When Na5InGe2 (P21/m) is calculated with MACE-MPA-0 (machine-learned potential), the arithmetic mean of the Voigt and Reuss shear moduli is 9.86 GPa, the Young's modulus E in the Hill approximation is 25.16 GPa, the Hill-averaged Poisson ratio is 0.276, the longitudinal wave speed c$_{L}$ in a polycrystal is 3.407 km/s, the transverse sound velocity v$_{t}$ of the polycrystalline aggregate is 1.895 km/s and the Debye temperature Θ$_{D}$ from the average sound velocity is 206.0 K. We ran PET-OMat-S (machine-learned potential) on Zr$_{2}$MoRh$_{3}$ (R$\bar{3}$m, No. 166) and found that its arithmetic mean of the Voigt and Reuss shear moduli is 68.73 GPa, its Young's modulus E in the Hill approximation is 184.1 GPa, its single-crystal elastic constant C11 is 297.0 GPa, its single-crystal elastic constant C12 is 120.2 GPa, its single-crystal elastic constant C13 is 139.4 GPa and its single-crystal elastic constant C33 is 334.2 GPa. We ran MACE-MPA-0 (machine-learned potential) on Pt2MgCoO4 (P2/m) and found that its arithmetic mean of the Voigt and Reuss shear moduli is 59.08 GPa and its Young's modulus E in the Hill approximation is 153.9 GPa. We ran PET-OMAD-S (machine-learned potential) on ScGaO3 (R3c) and found that its arithmetic mean of the Voigt and Reuss shear moduli is 76.64 GPa, its Young's modulus E in the Hill approximation is 202.0 GPa, its single-crystal elastic constant C11 is 317.2 GPa, its single-crystal elastic constant C12 is 163.2 GPa, its single-crystal elastic constant C13 is 120.3 GPa and its single-crystal elastic constant C33 is 247.3 GPa. We ran MACE-MPA-0 (machine-learned potential) on CoPt (Pmma) and found that its arithmetic mean of the Voigt and Reuss shear moduli is 90.18 GPa, its Young's modulus E in the Hill approximation is 239.2 GPa, its Hill-averaged Poisson ratio is 0.326, its longitudinal wave speed c$_{L}$ in a polycrystal is 4.724 km/s, its transverse sound velocity v$_{t}$ of the polycrystalline aggregate is 2.400 km/s and its Debye temperature Θ$_{D}$ from the average sound velocity is 336.6 K. In experiments on CoPt (phase not stated), the Young's modulus is 196.13 GPa (tempered after quenching, partly ordered). When SiGe (Imm2) is calculated with MACE-MPA-0 (machine-learned potential), the arithmetic mean of the Voigt and Reuss shear moduli is 25.60 GPa, the Young's modulus E in the Hill approximation is 67.97 GPa, the Hill-averaged Poisson ratio is 0.328, the empirical-model Hv is 3.865 GPa, the longitudinal wave speed c$_{L}$ in a polycrystal is 5.235 km/s and the transverse sound velocity v$_{t}$ of the polycrystalline aggregate is 2.650 km/s. When ordered Sn$_{0.2}$Si$_{0.8}$C (R3m, No. 160) is calculated with PET-OMat-S (machine-learned potential), the arithmetic mean of the Voigt and Reuss shear moduli is 151.7 GPa, the Young's modulus E in the Hill approximation is 355.0 GPa, the single-crystal elastic constant C11 is 387.7 GPa, the single-crystal elastic constant C12 is 85.50 GPa, the single-crystal elastic constant C13 is 50.59 GPa and the single-crystal elastic constant C33 is 467.7 GPa. When Bi$_{6}$S$_{2}$Se$_{3}$Te$_{4}$ (Cm, No. 8) is calculated with PET-OMat-S+D3(BJ) (machine-learned potential), the arithmetic mean of the Voigt and Reuss shear moduli is 16.84 GPa and the Young's modulus E in the Hill approximation is 43.38 GPa. When EuVO$_{2}$S (P4/mmm, No. 123) is calculated with MACE-MPA-0 (machine-learned potential), the arithmetic mean of the Voigt and Reuss shear moduli is 50.70 GPa, the Young's modulus E in the Hill approximation is 132.1 GPa, the single-crystal elastic constant C11 is 257.9 GPa, the single-crystal elastic constant C12 is 146.7 GPa, the single-crystal elastic constant C13 is 38.84 GPa and the single-crystal elastic constant C33 is 139.3 GPa. When Rb$_{2}$LiRhF$_{6}$ (P$\bar{3}$m1, No. 164) is calculated with PET-MAD-S 1.6 (machine-learned potential), the arithmetic mean of the Voigt and Reuss shear moduli is 11.14 GPa, the Young's modulus E in the Hill approximation is 29.72 GPa, the single-crystal elastic constant C11 is 54.59 GPa, the single-crystal elastic constant C12 is 20.10 GPa, the single-crystal elastic constant C13 is 10.90 GPa and the single-crystal elastic constant C33 is 75.32 GPa. We ran GFN1-xTB (tight binding) on HfSi$_{5}$N$_{8}$ (I$\bar{4}$, No. 82) (remark: doubtful: the cell is unstable against strain in DFT) and found that its arithmetic mean of the Voigt and Reuss shear moduli is 66.26 GPa, its Young's modulus E in the Hill approximation is 178.0 GPa, its single-crystal elastic constant C11 is 252.5 GPa, its single-crystal elastic constant C12 is 170.4 GPa, its single-crystal elastic constant C13 is 152.8 GPa and its single-crystal elastic constant C33 is 246.6 GPa. When Sc$_{4}$YAlN$_{6}$ (C2/m, No. 12) is calculated with SevenNet-l3i5 (machine-learned potential), the arithmetic mean of the Voigt and Reuss shear moduli is 118.8 GPa, the Young's modulus E in the Hill approximation is 295.0 GPa, the Hill-averaged Poisson ratio is 0.241, the longitudinal wave speed c$_{L}$ in a polycrystal is 8.787 km/s, the transverse sound velocity v$_{t}$ of the polycrystalline aggregate is 5.133 km/s and the Debye temperature Θ$_{D}$ from the average sound velocity is 747.6 K.